r²SCAN gives Ti3CBi (space group Cmcm, orthorhombic) a K0 of 120 GPa.
r²SCAN gives Ca4TeS3 (space group I4/mmm, tetragonal) a K0 of 54 GPa.
r²SCAN+rVV10 predicts that AuTlBr4 (space group C2/c, monoclinic) has a K0 of 18 GPa.
GGA-PBEsol gives Al4NiYGe2 (space group R-3m, rhombohedral) a K0 of 93 GPa.
r²SCAN predicts that Au3Rb3As2 (space group R-3m, rhombohedral) has a K0 of 22 GPa.
r²SCAN gives Ir3Fe (space group Pm-3m, cubic) a K0 of 306 GPa.
r²SCAN+rVV10 predicts that Al2InN3 (space group P63mc, hexagonal) has a K0 of 183 GPa.
r²SCAN+rVV10 predicts that TlNi3S3 (space group R-3) has a K0 of 58 GPa.
r²SCAN+rVV10 gives arsenopyrite-type FeAsTe a K0 of 123 GPa.
r²SCAN gives TaMg15Si16O48 (space group Cm, monoclinic) a K0 of 223 GPa.
GGA-PBEsol gives Ni6SiB2 (space group Immm, orthorhombic) a K0 of 246 GPa.
r²SCAN+rVV10 gives NaPr3Te4 (space group Pm-3m) a K0 of 55 GPa.